Computed values

Q: What does r²SCAN give for monoclinic Cr3PtP4 in Pm, #6?
A: The average Bader charge of Cr is 0.99 e, the average Bader charge of Pt is -0.32 e and the average Bader charge of P is -0.67 e.

Q: What does r²SCAN+rVV10 give for monoclinic Y6Bi3Sb2Te in C2/m, #12?
A: The Fermi-level DOS including spin-orbit effects is 0.21 per eV per atom.

Task: estimate the r²SCAN result for tetragonal Pt2NiIn in P4/mmm, #123.
Answer: plasma energy ħω_p 4.72 eV, Fermi velocity v_F (rms) 5.10 ×10⁵ m/s, electrical resistivity times electron MFP 12.8 ×10⁻¹⁶ Ω m², minimum unscreened plasma frequency 4.55 eV, largest principal plasma frequency 5.03 eV and best-axis ρλ 11.9 ×10⁻¹⁶ Ω m²

Q: What does r²SCAN give for tetragonal Y5ZnAl4 in P4/mmm, #123?
A: The formation energy is -0.4 eV atom⁻¹.

Q: What does r²SCAN+U give for double perovskite Sr2MnMoO6 in P21/c, #14?
A: The dE_g/dP is -46.4 meV/GPa, the calculated band gap volume deformation potential is 6.31 eV, the calculated derivative of the smallest direct gap with respect to ln V is 6.56 eV, the slope of ln(magnetic moment) vs. ln(volume) is 0.17 and the bulk modulus −V(∂P/∂V) is 136 GPa.

Task: estimate the r²SCAN+rVV10 result for orthorhombic ordered GeTe0.5Se0.25S0.25 in Fmm2, #42.
Answer: R at λ = 450 nm 65 %, R at λ = 550 nm 64 %, R at λ = 633 nm 65 % and R at λ = 650 nm 65 %

Task: estimate the r²SCAN result for hexagonal La2PdCuSi2 in P-6m2, #187.
Answer: dip position in the reflection spectrum 530 nm and reflectance at the dip 31 %

Task: estimate the r²SCAN result for orthorhombic Na2AgRhF8 in Cmmm, #65.
Answer: net magnetization 0.0 μB per atom

Q: What does r²SCAN give for RhIrPt2 in P4/nmm?
A: The Fermi-level DOS including spin-orbit effects is 1.18 per eV per atom and the cohesive energy with SOC is 5.50 eV atom⁻¹.

Task: estimate the HSE06 result for rhombohedral ScInF6 in R-3, #148.
Answer: calculated minimum direct energy gap 8.37 eV and calculated band gap including spin-orbit coupling 8.36 eV

Task: estimate the r²SCAN result for cubic Au12Ge in Im-3, #204.
Answer: calculated electronic band gap 0.0 eV

Q: What does r²SCAN give for monoclinic Ag2MoTe4O12 in C2/c, #15?
A: The calculated derivative of the smallest direct gap with respect to ln V is 2.85 eV and the bulk modulus −V(∂P/∂V) is 37.9 GPa.

Q: What does r²SCAN+rVV10 shifted to the HSE06 gap give for KNpCl6 in P-31c?
A: The calculated offset of the absorption onset above the band gap is 0.25 eV, the direct absorption onset at α = 10 μm⁻¹ is 3.71 eV, the direct optical absorption coefficient α at λ = 589 nm is 0.00 per μm and the photovoltaic efficiency limit of a 0.5 μm film from direct optical transitions is 4.0 %.

Q: What does r²SCAN give for tetragonal CoGaSn2Te in P4/mmm, #123?
A: The ρλ along the worst axis is 93.2 ×10⁻¹⁶ Ω m².

Task: estimate the r²SCAN + SOC result for hexagonal Ba2CuZn2P3 in P63/mmc, #194.
Answer: valence-band spin splitting Δ_v 0.00 meV, spin-splitting coefficient α_VB 0.00 eV Å, magnitude of the conduction-band spin splitting 0.00 meV and conduction-band spin-splitting coefficient α 0.00 eV Å

Task: estimate the r²SCAN result for triclinic Ba4Al3TiO4(PO4)4F4 in P-1, #2.
Answer: volume magnetization μ_0M 0.026 T and spin polarization ratio at the Fermi level -100 %